The reaction O-[C4H12NSi]* + Hf(OtBu)4 → O-Hf(OtBu)3* + [C4H12NSi]OtBu (Hf(OtBu)4 = tetrakis(tert-butoxo)hafnium) at a full inhibitor layer of bis(dimethylamino)dimethylsilane (bound by SiMe2(NMe2)2 + H* → SiC4H12N* + C2H7N; 1.7 per nm²) on amorphous HfO2 with 6.7 OH per nm² (1.19 nm² cell, gas at 10 Pa) was studied in transition-state theory on rev-vdW-DF2//r2SCAN+rVV10 (remark: not checked against measurements; crowded by its periodic images; from a constrained structure, not a true saddle; one patch of a glass that a learned potential made; the separated products may be too high; with estimated vibrations), where its log10 of the net turnover frequency in s⁻¹ at 150 °C, neglecting competing reactions equals -25.0, its log10 of the net turnover frequency in s⁻¹ at 250 °C, neglecting competing reactions equals -21.0 and its log10 of the net turnover frequency in s⁻¹ at 350 °C, neglecting competing reactions equals -18.3.

The reaction O-[C4H12NSi]* + TiCl4 → O-TiCl3* + [C4H12NSi]Cl at a full inhibitor layer of bis(dimethylamino)dimethylsilane (bound by SiMe2(NMe2)2 + H* → SiC4H12N* + C2H7N; 2.1 per nm²) on amorphous SiO2 with 4.1×10¹⁴ OH/cm² (1.45 nm² supercell, gas pressure 10 Pa) was studied in transition-state theory on rev-vdW-DF2//r2SCAN+rVV10 (remark: not checked against measurements; one patch of a glass that a learned potential made; the slab has a lower form; with estimated vibrations), where its log10 of the net turnover frequency in s⁻¹ at 150 °C, neglecting competing reactions equals -14.9, its log10 of the net turnover frequency in s⁻¹ at 250 °C, neglecting competing reactions equals -12.1 and its log10 of the net turnover frequency in s⁻¹ at 350 °C, neglecting competing reactions equals -10.2.

The reaction [C4H9S]* + SiH2(NEt2)2 → NEt2* + [C4H9S]SiH2(NEt2) (SiH2(NEt2)2 = bis(diethylamino)silane) at a full inhibitor layer of butanethiol (bound by BuSH → C4H9S* + ½ H2; 5.9 per nm²), less one molecule per cell, on clean Mo(110) surface (1.54 nm² supercell, gas pressure 10 Pa) was studied in transition-state theory on r2SCAN+rVV10 (remark: not checked against measurements; from a constrained structure, not a true saddle; the final products' energy is unknown; with estimated vibrations), where its log10 of the net turnover frequency in s⁻¹ at 150 °C, neglecting competing reactions equals -56.8, its log10 of the net turnover frequency in s⁻¹ at 250 °C, neglecting competing reactions equals -46.6 and its log10 of the net turnover frequency in s⁻¹ at 350 °C, neglecting competing reactions equals -39.6.

Within transition-state theory on ωB97M-V//r2SCAN+rVV10, the reaction N-[C3H7Cl2Si]* + HfCl4 → N-HfCl3* + [C3H7Cl2Si]Cl at a full inhibitor layer of trichloro(propyl)silane (bound by Si(nPr)Cl3 + H* → SiC3H7Cl2* + HCl; 2.6 per nm²) on amorphous Si3N4 with 4.3 NH2 and 4.3 NH per nm² (1.16 nm² cell, gas at 10 Pa) (remark: not checked against measurements; a higher saddle may lie on the way; its edge-sharing tetrahedra may be unusually reactive; one patch of a glass that a learned potential made; the slab has a lower form; with estimated vibrations) is found to have a log10 of the net turnover frequency in s⁻¹ at 150 °C, neglecting competing reactions of -27.5, a log10 of the net turnover frequency in s⁻¹ at 250 °C, neglecting competing reactions of -22.6 and a log10 of the net turnover frequency in s⁻¹ at 350 °C, neglecting competing reactions of -19.3.

The reaction tBuCOOH → O2CtBu* + H* (by O-H scission; tBuCOOH = pivalic acid) on amorphous Al2O3 with 7.2×10¹⁴ OH/cm² (1.11 nm² supercell, gas pressure 10 Pa) was studied in transition-state theory on HSE06-D3(BJ)//r2SCAN+rVV10 (remark: r2SCAN+rVV10 missed its lab check on sticking probabilities; includes a surface proton's move; one patch of a glass that a learned potential made; the product can fall back, so it assumes a further step that takes 1 s; the slab has a lower form; with estimated vibrations), where its log10 of the net turnover frequency in s⁻¹ at 150 °C, neglecting competing reactions equals 0.3, its log10 of the net turnover frequency in s⁻¹ at 250 °C, neglecting competing reactions equals 0.1, its log10 of the net turnover frequency in s⁻¹ at 350 °C, neglecting competing reactions equals -1.7 and its log10 of the net turnover frequency in s⁻¹ at 450 °C, neglecting competing reactions equals -3.4.

The reaction Hf(OtBu)4 → C16H35HfO4* + H* (by C-H scission; Hf(OtBu)4 = tetrakis(tert-butoxo)hafnium) at a full inhibitor layer of ethanol (bound by EtOH → C2H5O* + ½ H2; 4.7 per nm²), less one molecule per cell, on clean Cu(111) surface (1.48 nm² supercell, gas pressure 10 Pa) was studied in transition-state theory on rev-vdW-DF2//r2SCAN+rVV10 (remark: not checked against measurements; assumes that the H is carried off; the inhibitors move aside, over an unknown barrier; with estimated vibrations), where its log10 of the net turnover frequency in s⁻¹ at 150 °C, neglecting competing reactions equals -15.3, its log10 of the net turnover frequency in s⁻¹ at 250 °C, neglecting competing reactions equals -13.4 and its log10 of the net turnover frequency in s⁻¹ at 350 °C, neglecting competing reactions equals -12.1.

Within transition-state theory on rev-vdW-DF2//r2SCAN+rVV10, the reaction RuCpEt(CO)2 → C9H9O2Ru* + H* (by C-H scission; RuCpEt(CO)2 = dicarbonyl(cyclopentadienyl)(ethyl)ruthenium) at a full inhibitor layer of acetic acid (bound by AcOH → C2H3O2* + ½ H2; 7.6 per nm²) on bare Ru(0001) (1.57 nm² cell, gas at 10 Pa) (remark: not checked against measurements; from a constrained structure, not a true saddle; the final products' energy is unknown; the inhibitors move aside, over an unknown barrier; with estimated vibrations) is found to have a log10 of the net turnover frequency in s⁻¹ at 150 °C, neglecting competing reactions of -42.6, a log10 of the net turnover frequency in s⁻¹ at 250 °C, neglecting competing reactions of -35.0 and a log10 of the net turnover frequency in s⁻¹ at 350 °C, neglecting competing reactions of -29.9.

The reaction [C4H7O]* + Mo(cht)(CO)3 → [C4H7O]Mo(cht)(CO)2* + CO (Mo(cht)(CO)3 = tricarbonyl(cycloheptatriene)molybdenum) at a full inhibitor layer of butanal (bound by butanal → C4H7O* + ½ H2; 5.6 per nm²), less one molecule per cell, on clean TiN (100) facet (1.78 nm² supercell, gas pressure 10 Pa) was studied in transition-state theory on r2SCAN+rVV10 (remark: not checked against measurements; a spectator ligand has slipped on or left its metal; from a constrained structure, not a true saddle; the separated products may be too high; with estimated vibrations), where its log10 of the net turnover frequency in s⁻¹ at 150 °C, neglecting competing reactions equals -17.6, its log10 of the net turnover frequency in s⁻¹ at 250 °C, neglecting competing reactions equals -14.2 and its log10 of the net turnover frequency in s⁻¹ at 350 °C, neglecting competing reactions equals -12.2.